Computed values

With r2SCAN meta-GGA, we obtain for CuSnTeO6 (space group No. 15) a C11 of 265 GPa, a C12 of 130 GPa, a C13 of 50.8 GPa, a C22 of 202 GPa, a C23 of 16.3 GPa and a C33 of 118 GPa.
Calculations on NaLuRuH6 (space group No. 216) with HSE06 hybrid DFT yield a theoretical minimum direct band gap of 4.09 eV and a theoretical band-gap energy (incl. SOC) of 4.00 eV.
With r2SCAN+U+rVV10, we obtain for CoSbO2I (space group No. 11) an in-plane electron mass of 13 m_0, an electron effective mass mn* (density of states) of 11 m_0, an effective conduction band density of states (300 K) of 9.5e+20 cm^-3, an energy separation to the next conduction band of the same spin of 0.00 eV, a hole effective mass mp* of 1.2 m_0 and an in-plane hole effective mass m*h,∥ of 0.85 m_0.
With r2SCAN meta-GGA, we obtain for Ce8C3O4N (space group No. 166) an E_f of -1.94 eV per atom.
With r2SCAN+rVV10, we obtain for Y8Sn3BiTe4 (space group No. 166) a volume of 29.9 Å³/atom.
With r2SCAN+rVV10, we obtain for Cu2As2Se5 (space group No. 12) a volume of 23.1 Å³/atom.
Calculations on Mg5Zn12Ga2 (space group C2/m) with r2SCAN meta-GGA yield a plasma frequency of 5.49 eV, a r.m.s. Fermi speed of 8.32 ×10⁵ m/s, a resistivity–mean free path product (ρλ) of 14.7 ×10⁻¹⁶ Ω m², a smallest principal plasma frequency of 5.30 eV, a maximum Drude plasma frequency of 5.76 eV and a product of bulk resistivity and mean free path (ρ0λ) along the optimal axis of 14.1 ×10⁻¹⁶ Ω m².
Calculations on GdRh2Si2 (space group No. 139) with r2SCAN meta-GGA yield an absorption cross section per particle volume (C_abs/V) for a small sphere immersed in water, 400 to 700 nm of 20 μm²/μm³ and an absorption cross section per particle volume (C_abs/V) for a small sphere immersed in water, 700 to 1350 nm of 5.0 μm²/μm³.
With r2SCAN meta-GGA, we obtain for LiGaGeO4 (space group R-3) a n(Ga 4s) per atom summed over filled states of 0.5, an occupied Ga 4s band centre relative to the VBM of -5.24 eV, a n(Ga 4p) per atom summed over filled states of 0.8, an occupied Ga 4p band centre relative to the VBM of -3.06 eV, a n(Ge 4s) per atom summed over filled states of 0.5 and an occupied Ge 4s band centre relative to the VBM of -7.52 eV.
With r2SCAN+SOC, we obtain for K2CrS3 (space group No. 15) a magnetocrystalline anisotropy constant of 0.12 MJ/m³, a magnetocrystalline anisotropy (MCA) of 0.11 meV per magnetic atom and a spin magnetization μ₀M of 0.16 T.
Calculations on Zr2VCo2 (space group No. 71) with r2SCAN meta-GGA yield an average net Bader charge per Zr atom of 1.37 e, an average net Bader charge per V atom of 0.38 e and an average net Bader charge per Co atom of -1.56 e.
With r2SCAN meta-GGA, we obtain for Ti2Pd3 (space group No. 12) a net magnetization of 0.25 μ_B/atom.
With r2SCAN meta-GGA, we obtain for Pd6B (space group No. 15) (remark: metallic, and in good metals electrons carry most of the heat) a B/G ratio of 4.13, a P-wave velocity VP of 4.57 km s⁻¹, a transverse elastic wave velocity vt of 1.95 km s⁻¹, an average speed of sound of 2.21 km s⁻¹, a Debye temp. of 273 K and a theoretical minimum κL of 0.81 W/m-K.
With r2SCAN meta-GGA, we obtain for La2Rh2Al (space group No. 71) a theoretical band-gap energy of 0.00 eV.
With r2SCAN shifted to the HSE06 gap, we obtain for NaVMoO6 (space group No. 8) a static refractive index n(0) of 2.10, an ε∞ of 4.39, a refractive index at 589 nm of 2.17, a double refraction at long wavelengths of 0.212, a birefringence value (Δn) at λ = 589 nm of 0.234 and an Abbe number of 21.
With r2SCAN+rVV10, we obtain for Tl2UBr6 (space group No. 2) a magnitude of ms(U) with SOC of 1.83 μB and a spin contribution to the total magnetic moment with SOC of 1.90 μB per formula unit.
Calculations on MoCrIr2 (space group No. 25) with r2SCAN meta-GGA yield a Mo 4d contribution to N(EF) in states per eV per Mo atom of 0.72, a Cr 3d contribution to N(EF) in states per eV per Cr atom of 0.48 and an Ir 5d contribution to N(EF) in states per eV per Ir atom of 0.39.
Calculations on Sc4InAl3 (space group No. 51) with r2SCAN meta-GGA yield an indium electric field gradient (Vzz) of -10.5 ×10²¹ V/m², an EFG asymmetry (In) of 0.50, a magnitude of the In quadrupole coupling constant of 195 MHz and a position of the highest-frequency peak in the indium NQR spectrum of 31.9 MHz.
With r2SCAN+rVV10, we obtain for C4H12FNO4Os (space group No. 39) a nitrogen electric field gradient (Vzz) of 0.162 ×10²¹ V/m², an EFG asymmetry (N) of 0.32, a magnitude of the N quadrupole coupling constant of 0.080 MHz, a position of the highest-frequency peak in the nitrogen NQR spectrum of 0.067 MHz, a fluorine electric field gradient (Vzz) of 11.0 ×10²¹ V/m² and an EFG asymmetry (F) of 0.01.
Calculations on RuBiAs (space group No. 14) with HSE06 hybrid DFT yield a theoretical band-gap energy of 0.00 eV.
Calculations on CaAlSi2 (space group No. 164) with r2SCAN meta-GGA yield an absorption cross section per particle volume (C_abs/V) for a small sphere immersed in water, 400 to 700 nm of 6.5 μm²/μm³ and an absorption cross section per particle volume (C_abs/V) for a small sphere immersed in water, 700 to 1350 nm of 3.5 μm²/μm³.
With r2SCAN meta-GGA, we obtain for Sr3Sn2 (space group No. 127) a resistivity × MFP, worst axis of 88.9 ×10⁻¹⁶ Ω m² and a current spin polarisation P of -3 %.
Calculations on FeSeS (space group No. 14) with r2SCAN meta-GGA yield a n(Fe 3d) per atom summed over filled states of 6.9, an occupied Fe 3d band centre relative to the VBM of -1.43 eV, a n(Se 4p) per atom summed over filled states of 4.2, an occupied Se 4p band centre relative to the VBM of -4.28 eV, a n(S 3p) per atom summed over filled states of 4.4 and an occupied S 3p band centre relative to the VBM of -4.61 eV.
Experiment gives CaCuO2 (P4/mmm) an ordered moment of 0.51 μB (for Cu). Calculations on infinite-layer CaCuO2 with r2SCAN+U yield a largest sphere-integrated spin magnetic moment of 0.55 μB.
Calculations on Rb3I2Br (space group No. 164) with r2SCAN+SOC yield a SOC-induced valence-band spin splitting of 0.00 meV, a k-linear spin-splitting coefficient of the valence band of 0.00 eV Å, a CB spin splitting of 0.00 meV and a coefficient α of the linear-in-k spin splitting in the conduction band of 0.00 eV Å.
Calculations on Y3Bi2P (space group No. 164) with r2SCAN+rVV10 yield an incompressibility of 70 GPa.
Calculations on C8H16Au2N8Pt (space group P-1) with r2SCAN+rVV10 shifted to the HSE06 gap yield a refractive index (589 nm, 23° from c) of 1.79, a principal refractive index at 589 nm (23° from b) of 1.88 and a refractive index at 589 nm in a direction 7° from the a axis of 2.35.
Calculations on Ba3NiZn3 (space group No. 12) with r2SCAN meta-GGA yield a C44 of 12.6 GPa, a C55 of 5.6 GPa, a C66 of 6.9 GPa, a C15 of -0.4 GPa, a C25 of 1.9 GPa and a C35 of 0.8 GPa.
With r2SCAN+SOC, we obtain for Ag3Bi3GeS8 (space group R-3m) a SOC-induced valence-band spin splitting of 0.00 meV, a k-linear spin-splitting coefficient of the valence band of 0.00 eV Å, a CB spin splitting of 0.00 meV and a coefficient α of the linear-in-k spin splitting in the conduction band of 0.00 eV Å.
Calculations on PaTe2Cl2 (space group No. 12) with r2SCAN+rVV10 yield a n(Pa 6d) per atom summed over filled states of 2.5, a n(Pa 5f) per atom summed over filled states of 1.7, an occupied Pa 5f band center relative to the Fermi level of -1.66 eV, a n(Te 5s) per atom summed over filled states of 1.8, an occupied Te 5s band center relative to the Fermi level of -11.14 eV and a n(Te 5p) per atom summed over filled states of 4.1.
Calculations on ZrCoNi (space group No. 74) with r2SCAN meta-GGA yield an E_f of -0.29 eV per atom.
Calculations on In3CrS6 (space group No. 146) with r2SCAN meta-GGA yield a C15 of 5.3 GPa.